Calculated properties

titanium diboride [P6/mmm], solute Rh atoms, rich limits set by the pure elements or spontaneous vacancies, ignoring other compounds by DFT-r2SCAN (remark: this method missed its lab check; may not be converged with the cell's size; this route is in doubt) -> Q (V_Ti mechanism, equilibrium, Ti-rich, from the most stable site) 10.54 eV, Q (V_Ti mechanism, equilibrium, B-rich, from the most stable site) 6.62 eV
perovskite KNbO3, (110) film at +2% biaxial strain, space group Cm by r2SCAN+rVV10 (remark: not checked against measurements; functionals give different space groups; one mode may be slightly unstable) -> effective number of nearest neighbors around Nb 5, maximum niobium offset with respect to its site in the ideal structure 0.22 Å, maximum oxygen offset with respect to its site in the ideal structure 0.03 Å
zincblende silicon carbide, Mg(Si) defect, net spin 2 μB at charge 0 and 1 μB at charge -1 by DD-r2SCAN -> configuration coordinate displacement ΔQ for the 0/-1 transition 0.78 amu^½ Å, max. atomic displacement, 0/-1 0.08 Å
protolytic equilibrium [Ag(C₃H₃O₄)(H₂O)₂] ⇌ [Ag(C₃H₂O₄)(H₂O)₂]⁻ + H⁺ in aqueous medium, ligand, in any protonation state: malonate by r2SCAN-D4/SMD//B3LYP-D4 with no outer waters and a literature proton hydration energy (remark: the same calculation in ωB97M-V/SMD missed its lab check; the method's mean absolute error on like measurements is 4.0 log units) -> pK_a at 25 °C 9.0
nitrogen substituting for oxygen together with added fluorine near the amorphous HfO₂/amorphous In₂O₃ interface, 2.3 Å into the amorphous In2O3 from interface 1 by DFT-HSE06 (remark: one site in one model; this method missed its lab check) -> isotropic 14N hyperfine parameter at the most spin-polarized atom in charge state +3 53.8 MHz
zinc(II) oxide, Cu(Zn)–Liᵢ complex, charge +1, spin 1/2, about C1 symmetry, nucleus: Zn with 4 O at 1.90 to 2.03 Å and 1 Li at 2.42 Å, 3.49 Å from the atom with the most spin by DD-PBE0 on HSE06 geometries (remark: the isotropic part lacks core polarization) -> isotropic hyperfine coupling constant of ⁶⁷Zn -2.16 MHz, ⁶⁷Zn anisotropic hyperfine constant b (A∥ = a + 2b) -0.16 MHz
hydroxylated α-cristobalite SiO₂(101) (single silanols, 4.9 OH/nm²), C atom (in C8H23N4Ta; bonded to 2 H and N) of the adsorbed product of the step O-Ta(NMe2)4* + H → O-Ta(NMe2)3(NMeCH2)* + H2 (earlier: Ta(NMe2)5 binds at O-H and loses NMe2 as HNMe2), coverage 0.61 per nm² by PBEsol ΔSCF on r2SCAN+rVV10 geometries (remark: not checked against measurements; the product may have lower forms) -> C 1s BE shift, ref. C bonded to 3 H and N in gaseous Ta(NMe2)5 -0.75 eV
zincblende Si₀.₅Ge₀.₅, B(Si)–V(Si) complex, an ordered alloy, net spin 1 μB at charge 0 and 2 μB at charge -1 by DFT-HSE06 (remark: the spin is unsure; such barriers missed their lab check, and real ones can be far lower) -> Marcus activation energy for electron capture by the defect in charge state 0 0.65 eV, non-radiative hole-capture barrier by Marcus theory, starting from charge state -1 0.15 eV
amorphous In-Ga-Zn oxide (In:Ga:Zn = 3:1:1), In atom (with a share of the trapped electrons; neighbours O at 2.14, 2.15, 2.23 and 2.41 Å; nearest metal In at 2.85 Å; 4.0 Å from the defect) at interstitial H (charge -1; as a hydroxyl; nearest metals Zn at 2.3 Å, In at 2.5 Å, Zn at 2.5 Å, In at 2.7 Å and In at 3.0 Å) by LAK on r2SCAN geometries (remark: such values missed their lab check, which had only other elements; a learned potential made the glass; metals trap two of the electrons, and in HSE06 such forms are almost never as stable as charge +1) -> ¹¹⁵In quadrupolar coupling constant C_Q -319 MHz, quadrupole asymmetry parameter η 0.47
La₂O₃(0001) (hexagonal, hydroxylated, 10.0 OH/nm²), band of the bend of OH bonded to three La (the highest in wavenumber of 3 such; one mode per cell) at the reacting site before the step O-H* + MoO2Cl2 → O-MoO2Cl* + HCl, 1.2 nm² cell by DFT-PBEsol (remark: not checked against measurements; one of several forms of this termination; rough, from few k-points) -> IR intensity per cell summed over both in-plane directions 120 km/mol
the intermediate in the aqueous cleavage of the Si-N bond of Si(OH)3-N(SiH3)2 (a cluster model of silicon nitride) by water (helped by acetic acid), 3 further explicit waters, etchant at 1 mol/L, associative path; at this point: adduct by ωB97M-V/SMD//B3LYP-D4 -> Wiberg bond order (WBO) of the silicon–nitrogen bond to the leaving group 0.39, partial charge on the central Si from IAO population analysis 1.85 e, IAO partial charge of the leaving nitrogen atom -1.10 e
zincblende boron nitride, N(B) defect, net spin 1 μB at charge -1 and 0 μB at charge -2, in a metastable form at charge -2 by DFT-r2SCAN -> configuration coordinate displacement ΔQ for the -1/-2 transition 0.83 amu^½ Å, max. atomic displacement, -1/-2 0.11 Å
Al(CH3)2Cp adsorbed on Al-terminated NiAl(100) by optB88-vdW//rev-vdW-DF2 (remark: the same calculation in rev-vdW-DF2 missed its lab check; an adsorbate's ring lies on the surface, and has nearly left its metal) -> formation energy (against Al(CH3)2Cp(g)) -2.79 eV, energy of formation from Al(s), CH₄(g) and H₂(g) 4.06 eV
clean C54-TiSi₂(001), surface Ti atom (bonded to 5 Si, and to 2 C of the adsorbate; level with the adsorbate-free surface's top heavy atom) beside intact adsorbed Mo(CO)6, coverage 0.64 per nm² by PBEsol ΔSCF on r2SCAN+rVV10 geometries (remark: its lab check passed, but had no case like this; the thin slab distorts; the surface is metastable, as it has a lower form; its calibration, in a metal, may not carry over; at best metastable, as a reacted form is lower) -> EB(Ti 2p3/2) (EF = 0, calibrated to one experimental line) 454.01 eV
monoclinic gallium(III) oxide, N(O)–V(Ga) complex, on the Ga site with 4 O neighbours at a mean 1.84 Å and the O site with 3 Ga neighbours at a mean 1.87 Å, net spin 1 μB at charge -1 and 0 μB at charge -2, in a metastable form at charge -1 by DD-r2SCAN (remark: one charge is never the lowest (negative U); such values missed their lab check) -> E(q = -1, Req of q = -2) − E(q = -1, Req of q = -1) 1.66 eV, Huang–Rhys factor on the q = -1 potential energy surface, starting from the q = -2 structure 48, 1D effective phonon energy ħΩ, charge -1, -1/-2 CCD 31 meV, E(q = -2, Req of q = -1) − E(q = -2, Req of q = -2) 1.87 eV, Huang–Rhys factor on the q = -2 potential energy surface, starting from the q = -1 structure 47, 1D effective phonon energy ħΩ, charge -2, -1/-2 CCD 36 meV
amorphous Ga-Zn-O with Ga:Zn = 2:1, Zn atom (bonded to 6 O; 3.60 Å from the defect) at interstitial H (charge -1; as H on metal; nearest metals Ga at 1.5 Å, Zn at 2.4 Å, Ga at 2.5 Å, Ga at 2.9 Å and Ga at 3.3 Å) by DFT-r2SCAN (remark: not checked against measurements; a learned potential made the glass; usually not the lowest form at this charge; without the cell's charged background, about 0.2 eV higher per unit of positive charge; with the core hole its sign may differ) -> initial-state Zn 1s binding energy relative to the average for zinc in the defect-free film -0.27 eV, ΔEB(Zn 1s, initial state) with respect to the same site in the defect-free cell 0.12 eV
a Si dangling bond (backed by two Si and one O) near the interface of HfO2 on Si(001), 0.6 Å into the Si from interface 2, the lower (001) face of Si against HfO2, total charge 0, reaction: among the atoms of Si• + HF, a step that breaks Hf-F and O-Hf and forms Si-F by r2SCAN+rVV10 + transition-state theory with a kT/h prefactor (remark: one path at one site in one model; a more direct path may be much lower; the reactants have a lower arrangement; not checked against measurements) -> lg kf at 125 °C, kf in s⁻¹ 6.2, lg kf at 400 °C, kf in s⁻¹ 9.2
gaseous TiCl3(dmp), name: trichloro(3-dimethylaminopropyl)titanium by binary-encounter-Bethe (BEB) theory on G0W0 levels//ωB97X-D3(BJ) (remark: not checked against measurements) -> total electron-impact ionization cross section at 70 eV 30.8 Å², total electron-impact ionization cross section at 100 eV 29.8 Å², total electron-impact ionization cross section at 200 eV 23.4 Å², total electron-impact ionization cross section at 500 eV 13.6 Å², total electron-impact ionization cross section at 1000 eV 8.21 Å²
Al₃Ni₂ [P3̄m1], Clᵢ defect, another low site, Cl takes a site of Ni and pushes that atom out, Cl next to 4 Al, host Ni displaced off the lattice sites, 0.69 Å from the nearest ideal Ni site by PBEsol on rescaled r2SCAN geometries (remark: not checked against measurements; the lowest interstitial has a host atom off its site, which may take a high barrier to reach) -> E − E_min, E_min being r2SCAN's most stable Cl site (4 Al neighbours, host Ni off its ideal sites), without zero-point correction 0.03 eV
amorphous In-Zn-O with In:Zn = 1:2, Zn atom (bonded to 4 O; 3.64 Å from the defect) at interstitial H (charge -1; as a hydroxyl; nearest metals Zn at 2.2 Å, Zn at 2.2 Å, Zn at 2.6 Å, In at 2.7 Å and In at 2.9 Å) by DFT-r2SCAN (remark: such values missed their lab check; a learned potential made the glass; it may ionize in a larger cell; metals trap two of the electrons, and in HSE06 such forms are almost never as stable as charge +1) -> ⁶⁷Zn quadrupole coupling C_Q (eQV_zz/h) 15.8 MHz, quadrupole asymmetry parameter η 0.69
surface reaction CH₃OH(ads) + F(ads) → CH₃O(ads) + HF(ads) on Pt(111) by harmonic transition-state theory on rev-vdW-DF2 (remark: this method missed its lab check on barriers) -> common logarithm of the rate constant of the back reaction in s⁻¹ per site, at 300 °C and unit coverages 11.4
the aqueous half-reaction [Fe(C3H4N2)(H2O)5]³⁺ + e⁻ ⇌ [Fe(C3H4N2)(H2O)5]²⁺, ligand, in any protonation state: pyrazole by r2SCAN-D4/SMD//B3LYP-D4 with no outer waters and a literature proton hydration energy (remark: the same calculation in ωB97M-V/SMD missed its lab check; the method's mean absolute error on like measurements is 0.26 V) -> standard reduction potential vs. SHE 1.05 V
bare CoSi2(111), ending in a Si-Co-Si trilayer, surface Si atom (bonded to 3 Co and 3 Si, and to Cl of the adsorbate; 0.1 Å below the adsorbate-free surface's top heavy atom; one of 2 alike) beside reacted NbCl5 (split into Cl3Nb (on Co and Si) and 2 × Cl (on Si)), coverage 0.91 per nm² by RPBE ΔSCF on r2SCAN+rVV10 geometries (remark: its lab check passed, but had no case like this; other products may be lower) -> EB(Si 2p3/2) (EF = 0, calibrated to one experimental line) 99.79 eV, silicon 2p3/2 core-electron binding energy shift (ΔCEBE) from the same level in the substrate 0.29 eV
diffusion of the pair of substitutional Sb and a vacancy on Si sites along the coincidence interface of C54 TiSi2(001) with Si-terminated 3C-SiC(111), matched at 3:7 surface cells, rotated by 10.7°, SiC strained by 1.6% and 1%, with a the shortest axis and c the longest by DFT-r2SCAN (remark: this method missed its lab check; an idealized interface) -> energy change on moving the defect from bulk TiSi₂ to the boundary (negative if energetically favourable) -2.08 eV
splitting of adsorbed H₂ into 2 hydrogen adatoms on the (211) surface of iridium precovered with 2.2 ethylcyclopentadienyl ligands per square nanometer, 1.82 nm² cell by RPBE//rev-vdW-DF2 (remark: the saddle is mainly another motion than the bond's breaking) -> activation energy from the adsorbed reactant 0.22 eV, Ea of the reverse step, with the products adsorbed apart as the reference 1.20 eV
amorphous InGaZnO4, reaction In-O + HCl → In-Cl + H-O of one molecule with one In-O bond, at one 2.2 Å bond picked as typical, with the attacked In bonded to 5 O, and the leaving O to 2 Zn and 2 In at angles of 103°, 104° and 105° to the bond by r2SCAN on r2SCAN+rVV10 geometries (remark: the same calculation in r2SCAN+rVV10 missed its lab check on reaction energies; a learned potential made the glass; other bonds change too; the search is unsure in glasses with a metal; the molecule falls apart with no barrier) -> ΔEr with respect to the isolated gas molecule and the empty glass host (exothermic if < 0) 1.16 eV
(2×1)-reconstructed Ge(100) surface with each dimer atom capped by one H, surface Ge atom (bonded to 3 Ge, and to Ti of the adsorbate; 0.2 Å above the adsorbate-free surface's top heavy atom) beside the adsorbed product of the step Ge-H* + Ti(NMe2)4 → Ge-Ti(NMe2)3* + HNMe2, coverage 0.78 per nm² by r2SCAN ΔSCF on r2SCAN+rVV10 geometries (remark: its lab check passed, but had no case like this; a 3p hole stands in for the 3d one; the product may have lower forms) -> binding energy Eb of the germanium 3d5/2 level with respect to the vacuum level of the surface without adsorbates (calibrated to one measured line) 33.26 eV, germanium 3d5/2 core-electron binding energy shift (ΔCEBE) from the same level in the substrate -0.39 eV, Ge 3d5/2 initial-state shift vs. the substrate line -0.43 eV, relaxation contribution to the Ge 3d5/2 chemical shift with respect to the substrate peak 0.04 eV
alpha-Al2O3 [R-3c], Mo on Al's site, charge -1, spin 1, about C3 symmetry, nucleus: O with 4 Al at 1.85 to 1.98 Å, 3.8 Å from the atom with the most spin, mean of 3 alike by r2SCAN on HSE06 geometries (remark: in a test radical the isotropic part was over 25% off the all-electron value) -> Fermi contact hyperfine coupling a_iso of ¹⁷O -1.16 MHz, anisotropic ¹⁷O hyperfine coupling constant b (A∥ = a + 2b) -0.22 MHz
the reaction TaF5* → TaF4* + F* on Al-terminated Al3Ta(110) precovered with 2.9 I per nm², 1.4 nm² cell by rev-vdW-DF2 (remark: this method missed its lab check on clean surfaces' barriers) -> Ea of the reverse step, with the products adsorbed apart as the reference 0.20 eV, apparent activation barrier, referenced to the gas-phase reactant -2.01 eV, ETS(covered) − ETS(clean), both relative to the gas phase 0.10 eV
the aqueous cleavage of the Si-N bond of SiF3-NHSiF3 (a cluster model of silicon nitride) by water (helped by H3PO4), 3 further explicit waters, etchant at 1 mol/L, associative path by r2SCAN-D4/SMD//B3LYP-D4 (remark: this method missed its lab check; ωB97M-V's Si-N barriers are far below those from measured etch rates) -> overall free-energy barrier ΔG‡ (25 °C, largest climb from the reactants or any earlier minimum) 38.5 kJ mol⁻¹, log10 of the pseudo-first-order Eyring rate constant per bond in s⁻¹ at 25 °C and 1 mol/L etchant 6.1
arsenic dangling bond backed by two Ga atoms and one As atom, near an Al₂O₃/GaAs(001) (As-terminated) interface, 1.2 Å into the GaAs from interface 1, the upper As-terminated (001) face of GaAs against Al2O3, total charge 0, reaction: As-H → bare As + H in a nearby bond by RPBE + transition-state theory with a kT/h prefactor (remark: one path at one site in one model; not checked against measurements) -> log10 of the forward rate constant (s⁻¹) from the ZPE-corrected barrier at 125 °C 1.5, log10 of the forward rate constant (s⁻¹) from the ZPE-corrected barrier at 400 °C 6.4
the aqueous conversion of [Ge(C2H4O2)(OH)(H2O)]⁺ (distorted trigonal pyramidal, singlet, ligand bound by 1 carboxyl O, protonated at carboxyl O) to [Ge(C2H4O2)(OH)(H2O)2]⁺ (seesaw, singlet, ligand bound by 1 carboxyl O, protonated at carboxyl O), balanced by liquid water; ligand, in any protonation state: acetate by LC-ωPBE-D3(BJ)/SMD//B3LYP-D4 with no outer waters (remark: not checked against measurements) -> standard free energy change ΔG° at 25 °C 16.3 kJ mol⁻¹